With r²SCAN+D3(BJ), we obtain for a two-dimensional crystal of MgTe (#166) (2-layer slab) a cleavage energy of 0.2 J/m^2.
Calculations on Ga₇AlAs₇Sb (#160) with M06-SX yield a calculated maximum gap around the Fermi energy of 0.644 eV and a calculated energy gap between occupied and unoccupied states of 0.644 eV.
Calculations on a neutral uranium-on-zinc antisite in UNi$_4$Zn (F-43m) (24-atom cell, μ$_i$ = μ$_i$(pure element)) with r²SCAN (remark: doubtful: it includes the strain energy of another functional's geometry) yield a formation energy of 0.1 eV.
Calculations on Sr₄LiHgPd₈Sb₆ (#121) with r²SCAN yield an average volume per atom of 23 Å3/atom.
Calculations on a (112̄0) slab of Zr₂AlN (#166) (6.4 Å thin film) with optPBE-vdW yield an E_vac − EF of 3.3 eV.
With r²SCAN, we obtain for the (100) surface of SrPdSb (I41md) (9.0 Å film) an E_vac − EF of 3.5 eV.
Calculations on neutral Pt_La (next to 7 Pt) in La₄Pt₃Au (#25) (32-atom supercell, referenced to the pure elements) with MACE-MPA-0 (machine-learned potential) yield a formation energy of 2.1 eV.
With PBEsol, we obtain for a (111) slab of WIr₃ (#221) (8.9 Å thin film) a density of states within about 0.2 eV of the Fermi energy of 0.652 states/eV per atom.